an N vacancy with added F near the interface of Si3N4 on the polar faces of Al0.25Ga0.75N, 1.2 Å into the amorphous Si3N4 from interface 1, the metal face, (0001), of Al0.25Ga0.75N against Si3N4 by HISS (remark: one site in one model; not checked against measurements) -> energy of reaction for passivation, with the atomic chemical potential fixed by F2 molecules and E_F at the centre of the Al0.25Ga0.75N band gap (negative if energy is released) -4.97 eV, passivation reaction energy (negative if exothermic) from HF, releasing 1/2 H2, Fermi level at mid-gap of Al0.25Ga0.75N -1.93 eV